magnesium oxide in Fm-3m, B_Mg-H_i associate; HSE06 (remark: at or just beyond a band edge in HSE06); (0/2-) charge transition level above the VBM 6.66 eV; (0/2-) charge transition level below the CBM -0.12 eV
TaLiO2 (10-12) in P6_3/mmc, outermost layer O, subsurface Ta; r2SCAN; direction-averaged surface stress (tensile positive) 2.0 N/m
UNi2Ge2 in I4/mmm, (103) surface, ending in Ni over Ge; r2SCAN; direction-averaged surface stress (tensile positive) -0.1 N/m
UCuCsSe3 (100) in Cmcm, outermost layer UCuCsSe3, subsurface UCuCsSe3, from the bulk band edges; r2SCAN+rVV10; VBM depth below vacuum 4.08 eV
CoGeTe in Pbca, (010) surface, ending in Ge over Co; r2SCAN; calculated surface band gap 0.00 eV
SnNiTh (100) in F-43m, outermost layer a half-occupied layer of Ni, subsurface ThSn, from the bulk band edges; r2SCAN; electron affinity χ 3.62 eV
Ti2LaO5 in Pmmn; r2SCAN+U; mean atomic volume 13.5 A^3/atom
Cu2Zn0.25Mn0.75SiS4 in Pmn21, random alloy; r2SCAN; average Zn–S nearest-neighbor distance 2.36 Å; average Mn–S nearest-neighbor distance 2.42 Å
hafnon (hafnium silicate), v_O-v_Si associate; PBE0 (remark: v_O–v_Si(+2) can rearrange into a lower defect; the host may rearrange around v_O–v_Si(+2); v_O–v_Si can rearrange into a lower defect; v_Si(0) can rearrange into a lower defect; v_Si can rearrange into a lower defect); binding energy of the complex (v_O^{2+} + v_Si^{0} ⇌ (v_O-v_Si)^{2+}, energy cost of separating the pair) 3.53 eV
α-ThSi2-type LaGe2 in I41/amd, (103) surface, ending in Ge over LaGe; r2SCAN; workfunction 4.02 eV
cadmium sulfide in P6_3mc, N_S defect, Wyckoff position 2b at (1/3, 2/3, 0.96), growth conditions that minimize the defect formation energy; r2SCAN+rVV10 with HSE06 band edges; formation energy (charge +3, Fermi level at VBM) 2.94 eV; formation energy (charge +2, Fermi level at VBM) 3.00 eV; formation energy (charge 0, Fermi level at VBM) 3.39 eV; formation energy (charge -1, Fermi level at VBM) 4.09 eV
C18H15CrNO3 in P-1, Cl on O's site, site 2i at 0.41 0.1 0.03; r2SCAN+rVV10 with HSE06 band edges; ZPL energy for electron capture by the +1 charge state 2.47 eV; structural relaxation energy after a defect of charge +1 captures an electron 0.81 eV; ⟨ħω⟩ (e⁻ capture, initial q = +1) 75 meV; lower bound on the HR factor for electron capture at charge +1 10.7; classical ΔEb for nonradiative electron capture at charge +1 0.86 eV; luminescence band maximum for radiative capture of an electron by the defect with charge +1 1.66 eV